Calculated properties

formula, symmetry, system, functional, result
TaMoN2, P-3m1, -, PET-OMAD-S (machine-learned potential), frequency of the lowest Γ-point optical mode (negative values denote imaginary frequencies) 156.3 cm-1
YAl3In2N6, P3m1, -, PET-MAD-S 1.6 (machine-learned potential), frequency of the lowest Γ-point optical mode (negative values denote imaginary frequencies) 79.71 cm-1
L10 FeNi, P4/mmm, "-3% uniaxial strain along [110], other dimensions held", PET-OMat-S (machine-learned potential), frequency of the lowest Γ-point optical mode (negative values denote imaginary frequencies) 206.3 cm-1
Al2AsSb, R3m, (10-10) plane strained biaxially by +0.8%, LDA, frequency of the lowest Γ-point optical mode (negative values denote imaginary frequencies) 61.31 cm-1
NbTeF2, P4/mmm, (001) plane strained biaxially by +3.6%, PBEsol, frequency of the lowest Γ-point optical mode (negative values denote imaginary frequencies) 68.35 cm-1
ZrTiO4, I-4m2, +3% uniaxial strain along [001], PBE, frequency of the lowest Γ-point optical mode (negative values denote imaginary frequencies) -141.2 cm-1
hexagonal-diamond germanium, -, (0001) plane strained biaxially by -1.2%, GFN1-xTB (tight binding), frequency of the lowest Γ-point optical mode (negative values denote imaginary frequencies) 46.98 cm-1
AlB2-type zirconium diboride, -, [11-20] axis strained uniaxially by +3.6%, PBE, frequency of the lowest Γ-point optical mode (negative values denote imaginary frequencies) 424.6 cm-1
Bi2Se2Te, -, "atomically thin sheet, -1% in-plane biaxial strain", MACE-MPA-0+D3(BJ) (machine-learned potential), frequency of the lowest Γ-point optical mode (negative values denote imaginary frequencies) 41.00 cm-1
cesium hexabromoselenate, Fm-3m, (001) plane strained biaxially by +1%, r2SCAN+D3(BJ)-ATM, frequency of the lowest Γ-point optical mode (negative values denote imaginary frequencies) 38.98 cm-1; direction-averaged optical dielectric constant 4.053; zero-frequency electronic refractive index (directional average) 2.013; signed birefringence (n_ε − n_ω) 0.005
NaSrIn3P4, P-43m, -, PBE, frequency of the lowest Γ-point optical mode (negative values denote imaginary frequencies) 65.17 cm-1
AgCu2Al, R-3m, -, optB88-vdW, frequency of the lowest Γ-point optical mode (negative values denote imaginary frequencies) 42.61 cm-1